- BaCa4Rh [C2/c, #15]: r2SCAN meta-GGA enthalpy of formation -0.17 eV atom⁻¹